Calculations on PF₃-precovered Ir(111) (2.9 PF₃ per nm²) with adsorbed HCHO (supercell area of 1.03 nm²) with rev-vdW-DF2 yield a d_min(C–Ir), adsorbate C to surface Ir of 2.10 Å, a d_min(O–Ir), adsorbate O to surface Ir of 2.17 Å, a d(C–H) in the adsorbate of 1.10 Å and a d(C–O) in the adsorbate of 1.42 Å.